First-principles data

Q: What does mBEEF give for Pt7Ag6 in R-3m (remark: doubtful: it includes the strain energy of another functional's geometry)?
A: The formation energy is -0.01 eV/atom.

Task: estimate the SevenNet-0 (machine-learned potential) result for HfMnAu4 in P4/mmm.
Answer: formation energy -0.35 eV/atom

Q: What does r2SCAN meta-GGA give for Mg2ZrTiO6 in R3?
A: The formation energy is -3.35 eV/atom.

Task: estimate the TM result for a 2D form of Zr2Sn3S7Se3 in Cm (1-layer-thick film) (remark: doubtful: it includes the strain energy of another functional's geometry).
Answer: formation energy -0.90 eV/atom

Task: estimate the HSE06 hybrid DFT result for Na2GaAlO4 in I-4.
Answer: formation energy -2.33 eV/atom

Q: What does N12 give for Ca2Au4AgGa3 in P-4m2 (remark: doubtful: it includes the strain energy of another functional's geometry)?
A: The formation energy is -0.40 eV/atom.

Q: What does PET-OMat-S (machine-learned potential) give for BaMg2AuSi in I4mm?
A: The formation energy is -0.48 eV/atom.

Q: What does r2SCAN meta-GGA give for KAg3ClF5 in Pm?
A: The formation energy is -1.50 eV/atom.